β-white phosphorus was studied in DD-r²SCANH, where its energy by which the lowest direct gap exceeds the band gap with the DD-r2SCANH functional equals 0.03 eV.

InZn₂AgTe₄ in No. 121 was studied in DD-r²SCANH with spin-orbit coupling, where its energy by which the lowest direct gap exceeds the band gap with the DD-r2SCANH functional equals 0.00 eV.

AlCdAsS in No. 160 was studied in DD-r²SCANH with spin-orbit coupling, where its energy by which the lowest direct gap exceeds the band gap with the DD-r2SCANH functional equals 0.00 eV.

NbS3-I in P-1 was studied in DD-r²SCANH with spin-orbit coupling, where its energy by which the lowest direct gap exceeds the band gap with the DD-r2SCANH functional equals 0.29 eV.

GaMgAgSe₃ in No. 8 was studied in DD-r²SCANH with spin-orbit coupling, where its energy by which the lowest direct gap exceeds the band gap with the DD-r2SCANH functional equals 0.05 eV.

Within DD-r²SCANH with spin-orbit coupling, Ba₂Ge₂Se₅ in No. 62 is found to have an energy by which the lowest direct gap exceeds the band gap with the DD-r2SCANH functional of 0.07 eV.

Within DD-r²SCANH with spin-orbit coupling, ScAuBa₂O₄ in No. 123 is found to have an energy by which the lowest direct gap exceeds the band gap with the DD-r2SCANH functional of 0.13 eV.

Within DD-r²SCANH with spin-orbit coupling, InB₃O₆ in No. 5 is found to have an energy by which the lowest direct gap exceeds the band gap with the DD-r2SCANH functional of 0.35 eV.

1T-hafnium diselenide was studied in DD-r²SCANH with spin-orbit coupling, where its energy by which the lowest direct gap exceeds the band gap with the DD-r2SCANH functional equals 0.95 eV.

Within DD-r²SCANH with spin-orbit coupling, ThBa₆O₈ in No. 225 is found to have an energy by which the lowest direct gap exceeds the band gap with the DD-r2SCANH functional of 0.00 eV.

Within DD-r²SCANH, wurtzite beryllium oxide is found to have an energy by which the lowest direct gap exceeds the band gap with the DD-r2SCANH functional of 0.00 eV.

lanthanum formate in No. 160 was studied in DD-r²SCANH with spin-orbit coupling, where its energy by which the lowest direct gap exceeds the band gap with the DD-r2SCANH functional equals 0.07 eV.